Simulation summary

At the AMSET without the carriers' screening of phonons (r²SCAN's bands fitted to HSE06's, with spin-orbit coupling) level, ilmenite NaBiO3 [R-3] shows a μ$_{h}$ (AMSET, 600 K) of 0.0 cm² V⁻¹ s⁻¹, a p-type PF_max (AMSET, 600 K) of 1.3 μW/(cm K²), a Seebeck coefficient calculated with AMSET at 600 K and a hole concentration of 10¹⁹ cm⁻³ of 708 uV/K, a figure of merit zT at 600 K and optimal hole doping, using an assumed value of κ$_{l}$ of 0.08, a hole mobility μ$_{h}$ at 600 K along the second-highest-mobility axis (AMSET) of 0.0 cm² V⁻¹ s⁻¹ and a Fröhlich scattering rate for holes in the pristine material at 600 K of 550.3 per ps. According to AMSET without the carriers' screening of phonons (r²SCAN's bands fitted to HSE06's, with spin-orbit coupling), hexagonal AsP$_{2}$Sr$_{3}$ [No. 189] has a μ$_{h}$ (AMSET, 600 K) of 13 cm² V⁻¹ s⁻¹, a p-type PF_max (AMSET, 600 K) of 5.4 μW/(cm K²), a Seebeck coefficient calculated with AMSET at 600 K and a hole concentration of 10¹⁹ cm⁻³ of 348 uV/K, a figure of merit zT at 600 K and optimal hole doping, using an assumed value of κ$_{l}$ of 0.25, a hole mobility μ$_{h}$ at 600 K along the second-highest-mobility axis (AMSET) of 10 cm² V⁻¹ s⁻¹ and a Fröhlich scattering rate for holes in the pristine material at 600 K of 189.3 per ps. According to AMSET without the carriers' screening of phonons (r²SCAN's bands fitted to HSE06's, with spin-orbit coupling), cubic RuSe$_{2}$ (ruthenium diselenide) [No. 205] has a μ$_{h}$ (AMSET, 600 K) of 8 cm² V⁻¹ s⁻¹, a p-type PF_max (AMSET, 600 K) of 73.3 μW/(cm K²), a Seebeck coefficient calculated with AMSET at 600 K and a hole concentration of 10¹⁹ cm⁻³ of 691 uV/K, a figure of merit zT at 600 K and optimal hole doping, using an assumed value of κ$_{l}$ of 2.44, a hole mobility μ$_{h}$ at 600 K along the second-highest-mobility axis (AMSET) of 8 cm² V⁻¹ s⁻¹ and a Fröhlich scattering rate for holes in the pristine material at 600 K of 53.9 per ps. According to AMSET without the carriers' screening of phonons (r²SCAN's bands fitted to HSE06's, with spin-orbit coupling), CdAlSbSe [I212121] (temperature: 600, bands: hse06, carriers: holes, doping: 19) has a μ$_{h}$ (AMSET, 600 K) of 23 cm² V⁻¹ s⁻¹, a hole mobility μ$_{h}$ at 600 K along the second-highest-mobility axis (AMSET) of 29 cm² V⁻¹ s⁻¹, a Fröhlich scattering fraction for holes in the impurity-free crystal at 600 K of 93 %, a Fröhlich scattering rate for holes in the pristine material at 600 K of 119.4 per ps, a hole drift mobility μ computed using AMSET at a carrier density of 10¹⁹ cm⁻³ and 600 K of 19 cm² V⁻¹ s⁻¹ and an AMSET electrical conductivity at 600 K for a hole concentration of 10¹⁹ cm⁻³ of 30 S/cm. According to AMSET without the carriers' screening of phonons (r²SCAN's bands fitted to HSE06's, with spin-orbit coupling), orthorhombic Cd$_{2}$MgS$_{3}$ [No. 44] has a μ$_{h}$ (AMSET, 600 K) of 5 cm² V⁻¹ s⁻¹, a p-type PF_max (AMSET, 600 K) of 11.8 μW/(cm K²), a Seebeck coefficient calculated with AMSET at 600 K and a hole concentration of 10¹⁹ cm⁻³ of 491 uV/K, a figure of merit zT at 600 K and optimal hole doping, using an assumed value of κ$_{l}$ of 0.45, a hole mobility μ$_{h}$ at 600 K along the second-highest-mobility axis (AMSET) of 4 cm² V⁻¹ s⁻¹ and a Fröhlich scattering rate for holes in the pristine material at 600 K of 296.3 per ps. According to AMSET without the carriers' screening of phonons (r²SCAN's bands fitted to HSE06's, with spin-orbit coupling), tetragonal AgKSe [No. 129] has a μ$_{h}$ (AMSET, 600 K) of 3 cm² V⁻¹ s⁻¹, a p-type PF_max (AMSET, 600 K) of 5.7 μW/(cm K²), a Seebeck coefficient calculated with AMSET at 600 K and a hole concentration of 10¹⁹ cm⁻³ of 443 uV/K, a figure of merit zT at 600 K and optimal hole doping, using an assumed value of κ$_{l}$ of 0.23, a hole mobility μ$_{h}$ at 600 K along the second-highest-mobility axis (AMSET) of 5 cm² V⁻¹ s⁻¹ and a Fröhlich scattering rate for holes in the pristine material at 600 K of 494.5 per ps. According to AMSET without the carriers' screening of phonons (r²SCAN's bands fitted to HSE06's, with spin-orbit coupling), spinel O$_{4}$Sc$_{2}$Zn has a μ$_{h}$ (AMSET, 600 K) of 2 cm² V⁻¹ s⁻¹, a p-type PF_max (AMSET, 600 K) of 7.0 μW/(cm K²), a Seebeck coefficient calculated with AMSET at 600 K and a hole concentration of 10¹⁹ cm⁻³ of 530 uV/K, a figure of merit zT at 600 K and optimal hole doping, using an assumed value of κ$_{l}$ of 0.35, a hole mobility μ$_{h}$ at 600 K along the second-highest-mobility axis (AMSET) of 2 cm² V⁻¹ s⁻¹ and a Fröhlich scattering rate for holes in the pristine material at 600 K of 350.2 per ps. At the AMSET without the carriers' screening of phonons (r²SCAN's bands fitted to HSE06's, with spin-orbit coupling) level, In2TeSe [P-6m2] shows a μ$_{h}$ (AMSET, 600 K) of 58 cm² V⁻¹ s⁻¹, a p-type PF_max (AMSET, 600 K) of 6.8 μW/(cm K²), a Seebeck coefficient calculated with AMSET at 600 K and a hole concentration of 10¹⁹ cm⁻³ of 279 uV/K, a figure of merit zT at 600 K and optimal hole doping, using an assumed value of κ$_{l}$ of 0.34, a hole mobility μ$_{h}$ at 600 K along the second-highest-mobility axis (AMSET) of 18 cm² V⁻¹ s⁻¹ and a Fröhlich scattering rate for holes in the pristine material at 600 K of 85.4 per ps. According to AMSET without the carriers' screening of phonons (r²SCAN's bands fitted to HSE06's, with spin-orbit coupling), rhombohedral Mg$_{2}$SeTe [No. 160] has a μ$_{h}$ (AMSET, 600 K) of 12 cm² V⁻¹ s⁻¹, a p-type PF_max (AMSET, 600 K) of 4.3 μW/(cm K²), a Seebeck coefficient calculated with AMSET at 600 K and a hole concentration of 10¹⁹ cm⁻³ of 368 uV/K, a figure of merit zT at 600 K and optimal hole doping, using an assumed value of κ$_{l}$ of 0.23, a hole mobility μ$_{h}$ at 600 K along the second-highest-mobility axis (AMSET) of 17 cm² V⁻¹ s⁻¹ and a Fröhlich scattering rate for holes in the pristine material at 600 K of 195.3 per ps. At the AMSET without the carriers' screening of phonons (r²SCAN's bands fitted to HSE06's, with spin-orbit coupling) level, rhombohedral Sn$_{3}$SrTe$_{4}$ [No. 166] (temperature: 600, bands: hse06, carriers: holes, doping: 19) shows a μ$_{h}$ (AMSET, 600 K) of 106 cm² V⁻¹ s⁻¹, a hole mobility μ$_{h}$ at 600 K along the second-highest-mobility axis (AMSET) of 149 cm² V⁻¹ s⁻¹, a Fröhlich scattering fraction for holes in the impurity-free crystal at 600 K of 98 %, a Fröhlich scattering rate for holes in the pristine material at 600 K of 98.5 per ps, a hole drift mobility μ computed using AMSET at a carrier density of 10¹⁹ cm⁻³ and 600 K of 82 cm² V⁻¹ s⁻¹ and an AMSET electrical conductivity at 600 K for a hole concentration of 10¹⁹ cm⁻³ of 131 S/cm. At the AMSET without the carriers' screening of phonons (r²SCAN's bands fitted to HSE06's, with spin-orbit coupling) level, orthorhombic Br$_{2}$Tl [No. 52] shows a μ$_{h}$ (AMSET, 600 K) of 0.0 cm² V⁻¹ s⁻¹, a p-type PF_max (AMSET, 600 K) of 0.3 μW/(cm K²), a Seebeck coefficient calculated with AMSET at 600 K and a hole concentration of 10¹⁹ cm⁻³ of 545 uV/K, a figure of merit zT at 600 K and optimal hole doping, using an assumed value of κ$_{l}$ of 0.02, a hole mobility μ$_{h}$ at 600 K along the second-highest-mobility axis (AMSET) of 0.0 cm² V⁻¹ s⁻¹ and a Fröhlich scattering rate for holes in the pristine material at 600 K of 2030.0 per ps. According to AMSET without the carriers' screening of phonons (r²SCAN's bands fitted to HSE06's, with spin-orbit coupling), tetragonal HgMgTe$_{2}$ [No. 122] (temperature: 600, bands: hse06, carriers: holes, doping: 19) has a μ$_{h}$ (AMSET, 600 K) of 12 cm² V⁻¹ s⁻¹, a hole mobility μ$_{h}$ at 600 K along the second-highest-mobility axis (AMSET) of 11 cm² V⁻¹ s⁻¹, a Fröhlich scattering fraction for holes in the impurity-free crystal at 600 K of 96 %, a Fröhlich scattering rate for holes in the pristine material at 600 K of 210.6 per ps, a hole drift mobility μ computed using AMSET at a carrier density of 10¹⁹ cm⁻³ and 600 K of 11 cm² V⁻¹ s⁻¹ and an AMSET electrical conductivity at 600 K for a hole concentration of 10¹⁹ cm⁻³ of 18 S/cm. According to AMSET without the carriers' screening of phonons (r²SCAN's bands fitted to HSE06's, with spin-orbit coupling), pyrite-type CdSe2 [Pa-3] (temperature: 600, bands: hse06, carriers: holes, doping: 19) has a μ$_{h}$ (AMSET, 600 K) of 21 cm² V⁻¹ s⁻¹, a hole mobility μ$_{h}$ at 600 K along the second-highest-mobility axis (AMSET) of 21 cm² V⁻¹ s⁻¹, a Fröhlich scattering fraction for holes in the impurity-free crystal at 600 K of 97 %, a Fröhlich scattering rate for holes in the pristine material at 600 K of 167.8 per ps, a hole drift mobility μ computed using AMSET at a carrier density of 10¹⁹ cm⁻³ and 600 K of 19 cm² V⁻¹ s⁻¹ and an AMSET electrical conductivity at 600 K for a hole concentration of 10¹⁹ cm⁻³ of 31 S/cm. At the AMSET without the carriers' screening of phonons (r²SCAN's bands fitted to HSE06's, with spin-orbit coupling) level, triclinic Cu$_{2}$S$_{2}$Se$_{2}$SiZn [No. 1] (temperature: 600, bands: hse06, carriers: holes, doping: 19) shows a μ$_{h}$ (AMSET, 600 K) of 14 cm² V⁻¹ s⁻¹, a hole mobility μ$_{h}$ at 600 K along the second-highest-mobility axis (AMSET) of 12 cm² V⁻¹ s⁻¹, a Fröhlich scattering fraction for holes in the impurity-free crystal at 600 K of 96 %, a Fröhlich scattering rate for holes in the pristine material at 600 K of 116.5 per ps, a hole drift mobility μ computed using AMSET at a carrier density of 10¹⁹ cm⁻³ and 600 K of 10 cm² V⁻¹ s⁻¹ and an AMSET electrical conductivity at 600 K for a hole concentration of 10¹⁹ cm⁻³ of 16 S/cm. According to AMSET without the carriers' screening of phonons (r²SCAN's bands fitted to HSE06's, with spin-orbit coupling), monoclinic P$_{2}$Se$_{6}$TlY [No. 4] has a μ$_{h}$ (AMSET, 600 K) of 5 cm² V⁻¹ s⁻¹, a p-type PF_max (AMSET, 600 K) of 3.1 μW/(cm K²), a Seebeck coefficient calculated with AMSET at 600 K and a hole concentration of 10¹⁹ cm⁻³ of 401 uV/K, a figure of merit zT at 600 K and optimal hole doping, using an assumed value of κ$_{l}$ of 0.17, a hole mobility μ$_{h}$ at 600 K along the second-highest-mobility axis (AMSET) of 4 cm² V⁻¹ s⁻¹ and a Fröhlich scattering rate for holes in the pristine material at 600 K of 295.7 per ps. According to AMSET without the carriers' screening of phonons (r²SCAN's bands fitted to HSE06's, with spin-orbit coupling), rhombohedral BiRbTe$_{2}$ [No. 166] has a μ$_{h}$ (AMSET, 600 K) of 2 cm² V⁻¹ s⁻¹, a p-type PF_max (AMSET, 600 K) of 5.4 μW/(cm K²), a Seebeck coefficient calculated with AMSET at 600 K and a hole concentration of 10¹⁹ cm⁻³ of 517 uV/K, a figure of merit zT at 600 K and optimal hole doping, using an assumed value of κ$_{l}$ of 0.28, a hole mobility μ$_{h}$ at 600 K along the second-highest-mobility axis (AMSET) of 3 cm² V⁻¹ s⁻¹ and a Fröhlich scattering rate for holes in the pristine material at 600 K of 485.9 per ps.